r²SCAN+rVV10 predicts that monoclinic La6SbAs2P3 in C2/m has a magnitude of C_Q(As) of 2.85 MHz and a highest zero-field quadrupole resonance frequency of the As nuclei of 1.43 MHz.
r²SCAN+SOC predicts that rhombohedral Na2KAsBr6 in R3 has a valence-band spin splitting Δ_v of 72 meV and a conduction-electron spin splitting of 71 meV.
r²SCAN+rVV10 predicts that triclinic C20H20N6O8Zn in P-1 has an elastic stiffness C11 of 40.6 GPa, an elastic stiffness C12 of 13.8 GPa, an elastic stiffness C13 of 37.8 GPa, an elastic stiffness C22 of 24.4 GPa, an elastic stiffness C23 of 23.1 GPa and an elastic stiffness C33 of 147 GPa.
r2SCAN predicts that tetragonal Ca2Ir4Ga3Sn intermetallic in P-4m2 has an elastic stiffness C11 of 166 GPa, an elastic stiffness C12 of 85.8 GPa, an elastic stiffness C13 of 118 GPa, an elastic stiffness C33 of 179 GPa, an elastic stiffness C44 of 27.9 GPa and an elastic stiffness C66 of 42.6 GPa.
r²SCAN+rVV10 gives rhombohedral K4HgBi2 intermetallic in R-3m a formation energy of -0.47 eV atom⁻¹.
r²SCAN+rVV10 gives monoclinic palladium sulfite in P21/m an average volume of palladium atoms by Bader partitioning of 18.6 Å^3, an average volume of sulfur atoms by Bader partitioning of 6.7 Å^3 and an average volume of oxygen atoms by Bader partitioning of 14.8 Å^3.
r2SCAN predicts that tetragonal CrRh6Al intermetallic in P4/mmm has a calculated energy band gap of 0.00 eV.
r2SCAN predicts that tetragonal MnPdAu2 intermetallic in I-4m2 has a magnitude of C_Q(Pd) of 45.1 MHz and a highest zero-field quadrupole resonance frequency of the Pd nuclei of 13.5 MHz.
r²SCAN+SOC gives monoclinic C16H18N2O3 in P21 a valence-band spin splitting Δ_v of 0.00 meV and a conduction-electron spin splitting of 0.00 meV.
r²SCAN+rVV10 predicts that orthorhombic calcium antimonide in Pnma has an E_above_hull of 3 meV/atom, a crystal binding energy relative to isolated atoms of 3.66 eV atom⁻¹, a crystal density of 3.80 g cm⁻³ and a formation energy with SOC of -1.215 eV atom⁻¹. Measurements on Ca3Sb2 (phase not stated) find a formation enthalpy of -174 kcal/mol (298 K).
r2SCAN gives orthorhombic vanadium molybdenum silicide V2MoSi6 in C222 an atomic volume of 12.8 Å^3/atom.
r2SCAN gives tetragonal MgNi2Ga intermetallic in P4/mmm a Drude plasma energy ħΩ_p of 6.36 eV, an rms band velocity at the Fermi level of 6.17 ×10⁵ m/s, a ρλ of 7.75 ×10⁻¹⁶ Ω m², a min. plasma freq. of 6.06 eV, a max. plasma freq. of 6.51 eV and a resistivity–mean free path product along the best axis of 7.42 ×10⁻¹⁶ Ω m².